First-principles data

gaseous AlMe(OH)2 (name: dihydroxo(methyl)aluminium) was studied in CCSD(T)//ωB97X-D3(BJ) (remark: not checked against measurements; the ion is at best metastable), where its adiabatic electron affinity EA_ad equals -0.07 eV and its anion vertical detachment energy equals 0.70 eV.

The reaction HfCl4 → HfCl3* + Cl* on amorphous Al2O3 with 7.2 OH per nm² (1.11 nm² cell) was studied in optB88-vdW//r²SCAN+rVV10 (remark: not checked against measurements; one patch of a glass that a learned potential made; other bonds change too; the product is barely a minimum; the slab has a lower form), where its final-state energy with products adsorbed, relative to reactants at infinite separation equals -2.30 eV.

a single Cu adatom on two layers of pseudomorphic Ag on Mo(110) was studied in RPBE (remark: the same calculation in r2SCAN+rVV10 missed its lab check on metal adatoms; the added element's arrangement is assumed), where its adsorption energy relative to the free atom (negative = bound) equals -2.229 eV.

the gas-phase reaction TiCl → Ti + Cl was studied in a collision-limit estimate on r²SCAN-D4//PBE0-D3(BJ) (remark: not checked against measurements; a ground state's spin is unsure), where its log₁₀ of the upper-bound high-pressure-limit rate coefficient in s⁻¹ at 200 °C equals -39.5, its log₁₀ of the upper-bound high-pressure-limit rate coefficient in s⁻¹ at 300 °C equals -30.1 and its log₁₀ of the upper-bound high-pressure-limit rate coefficient in s⁻¹ at 400 °C equals -23.4.

the dissociation of adsorbed MoO(NH₃) into adsorbed Mo(NH₃) and O on Mo/N-terminated β-Mo₂N(001) was studied in RPBE//rev-vdW-DF2 (remark: this method puts whole depositions too far uphill), where its ΔEr (each adsorbed species calculated separately) equals 0.93 eV.

Within DFT-HSE06, a stack of Si3N4 on Si(111) (interface 2) (remark: one small model of the interface; this method missed its lab check) is found to have a valence band edge of Si relative to that of amorphous Si₃N₄ of 1.31 eV and a conduction band offset, EC(a-Si₃N₄) − EC(Si) of 2.01 eV.

the reaction Mg(CF₃)Cl(g) + e⁻ → MgCl⁺(g) + CF₃⁻(g) + e⁻ was studied in r²SCAN-D4//ωB97X-D3(BJ) (remark: not checked against measurements), where its thermochemical reaction threshold ΔE(0 K) equals 8.76 eV.

Within PW6B95-D3(BJ)//ωB97X-D3(BJ), the metathesis reaction MoO₂Br₂ + Al(CH₃)₃ → MoO₂(CH₃)Br + Al(CH₃)₂Br in the gas phase (remark: not checked against measurements; the saddle lies below the separated products) is found to have a H(TS) − H(separated reactants) at 298 K on the singlet (S = 0) surface of -43.8 kJ/mol.

gaseous InMe3(NCMe) (NCMe: acetonitrile) was studied in PBE0-D3(BJ), where its In-C bond length (central atom to ligand) equals 2.174 Å, its In-N bond length (central atom to ligand) equals 2.475 Å, its partial charge on the central In from IAO population analysis equals 0.94 e and its Q_Bader of the central In equals 1.30 e.

Within binary-encounter-Bethe (BEB) theory on Hartree-Fock orbitals with an ωB97M-V threshold, gaseous SeBr (name: selenium monobromide) (remark: not checked against measurements) is found to have a σ_max (total electron-impact ionization) of 8.09 Å² and an electron energy E_max at peak ionization cross section of 59 eV.

Within HSE06-D3(BJ) on r²SCAN+rVV10 geometries, a bilayer of WSSe (Se-W-S from the bottom) on MoSe2 midway between AbA BaB and AbA CbC stacking (sites lettered from the bottom, anions in capitals, strained to a common lattice) (remark: not checked against measurements) is found to have an electrostatic potential offset between vacuum plateaus (top minus bottom) of -709.1 mV.

The reaction O-H* + MoO2Cl2 → O-MoOCl2(OH)* on amorphous Ta₂O₅ with 4.7 OH/nm² (1.27 nm² cell, gas at 10 Pa) was studied in transition-state theory on optB88-vdW//r²SCAN+rVV10 (remark: r2SCAN+rVV10 missed its lab check on sticking probabilities; a lower path may exist; a proton moves first, over the path's highest saddle; includes a surface proton's move; one patch of a glass that a learned potential made; other bonds change too; the slab has a lower form), where its lg(k/s⁻¹) for the reaction starting from the adsorbed state, 250 °C equals 12.4.

Rh growth on Rh(111) by thermal ALD with successive exposures to Rh(hexafluoroacetylacetonate)(CO)₂, NH₃ and H₂ (doses: 10 Pa for 2 s then 100 Pa for 10 s then 100 Pa for 10 s, with 5 s purges, hfac: hexafluoroacetylacetonate) was studied in a mean-field microkinetic model on rev-vdW-DF2 (worse than guessing on published processes) (remark: this model missed its lab check; the model has no sink for the precursor's carbon, so any that stays limits growth; no growth of Rh, with solid C favoured; that may be false, as this functional puts deposition too far uphill), where its net Rh loading per cycle at T = 100 °C equals 0.020 atoms/nm².

H₂* + Cl* → HCl* + H* on an Si-terminated NiSi₂(111) slab was studied in harmonic transition-state theory on RPBE//rev-vdW-DF2, where its log10(kf/s⁻¹) at 200 °C, per site at unit coverages equals -3.9, its log10(kf/s⁻¹) at 300 °C, per site at unit coverages equals -1.6, its log10(kf/s⁻¹) at 400 °C, per site at unit coverages equals 0.0 and its log10(k_rev/s⁻¹) at 300 °C, per site at unit coverages equals 7.5.

Within r²SCAN + Landauer transport, Mg at the symmetric tilt GB in hcp Ru with boundary plane (101̄1) and tilt axis [12̄10] (substituting for Ru, 2.53 solute atoms per nm²) (remark: this method missed its lab check on pure metals' clean boundaries; may not be converged) is found to have a ΔγGB (specific resistance change from the clean GB) of 0.301 fΩ m², an ASR (area-specific resistance) of 0.586 fΩ m², a ⟨R⟩, average electron reflection probability of 48.7 % and a specific Landauer conductance (per unit area) of 0.8320 ×10¹⁵ S/m².

Within r²SCAN ΔSCF on r²SCAN+rVV10 geometries, a Hf atom (in C11H24HfN3; bonded to 3 N and 5 C, and to O of the surface) of reacted HfCp(NMe2)3 (turned into C11H24HfN3 (with H from the slab, on O)) on hydroxylated monoclinic ZrO₂(1̄11) surface (4.5 bridging OH/nm²) (coverage 0.75 per nm²) (remark: not checked against measurements; other products may be lower; less sure for a transition metal in a compound) is found to have a Hf 4f7/2 core-level shift relative to Hf bonded to 3 N and 5 C in gas-phase HfCp(NMe2)3 of 0.08 eV, an initial-state part of the Hf 4f7/2 shift (relative to Hf bonded to 3 N and 5 C in gaseous HfCp(NMe2)3) of 0.90 eV and a final-state (screening) part of the Hf 4f7/2 shift (relative to Hf bonded to 3 N and 5 C in gaseous HfCp(NMe2)3) of -0.82 eV.

the gas-phase reaction SiH3OH → SiHOH + H2 was studied in RPBE//PBE0-D3(BJ) (remark: the same calculation in ωB97M-V missed its lab check on main-group barriers), where its ΔH‡(298 K), single step equals 235.3 kJ/mol.

the CoH₂ + O⁺ + 2e⁻ channel in the electron ionization of gas-phase Co(O)H₂ was studied in B2GP-PLYP-D3(BJ)//ωB97X-D3(BJ) (remark: not checked against measurements; the double hybrid and the other functionals disagree; spin-contaminated; a species has a lower, rearranged form; the neutral has a lower form), where its thermochemical reaction threshold ΔE(0 K) equals 15.56 eV.

Within harmonic transition-state theory on optB88-vdW//rev-vdW-DF2, Ti(NH)F(a) → Ti(NH)(a) + F(a) on TiN(100)-N/Ti (remark: the same calculation in rev-vdW-DF2 missed its lab check on barriers) is found to have a log10 k_fwd (s⁻¹) at 200 °C of -8.7, a log10 k_fwd (s⁻¹) at 300 °C of -4.9, a log10 k_fwd (s⁻¹) at 400 °C of -2.2 and a log10(k_rev/s⁻¹) at 300 °C, per site at unit coverages of 6.6.

F trapped at a vacancy in Ti (P63/mmc) (vacancies in equilibrium, under 1 bar each of HF and H2, if no compound forms) was studied in r²SCAN+rVV10 on rescaled r²SCAN geometries (remark: not checked against measurements), where its log10 of the equilibrium concentration of dissolved F in atoms per host atom at 100 °C equals -10.3, its log10 of the equilibrium concentration of dissolved F in atoms per host atom at 400 °C equals -7.4 and its log10 of the equilibrium concentration of dissolved F in atoms per host atom at 800 °C equals -6.0.

Within PBE0-D3(BJ), gaseous Ni(CO)3(py) (py: pyridine) is found to have a Ni-C bond length (central atom to ligand) of 1.779 Å, a Ni-N bond length (central atom to ligand) of 2.058 Å, a partial charge on the central Ni from IAO population analysis of 0.65 e and a Q_Bader of the central Ni of 0.51 e.

Within r²SCAN with HSE06 band edges, a Sb-on-Ca substitution in α-calcium fluoride (remark: an unsure finite-size correction; the host's gap may be too narrow) is found to have a (-2/-3) level relative to the valence band maximum of 7.77 eV and a (-2/-3) level's depth below the conduction band minimum of 1.67 eV.

the ligand dissociation step AlH₂(Me-amd)(ad) → AlH₂(ad) + Me-amd(ad) on iridium (111) (Me-amd: N,N'-dimethylacetamidinate) was studied in optB88-vdW//rev-vdW-DF2 (remark: the same calculation in rev-vdW-DF2 missed its lab check; a bond is so stretched that an adsorbate may be little more than its pieces), where its forward barrier Ea,fwd, referenced to the adsorbed reactant equals 0.68 eV.

Cu₄Al (P2₁3) was studied in optB88-vdW//rev-vdW-DF2 (remark: not checked against measurements), where its harmonic formation free energy at 200 °C equals -0.121 eV per atom, its harmonic formation free energy at 300 °C equals -0.122 eV per atom and its harmonic formation free energy at 400 °C equals -0.123 eV per atom.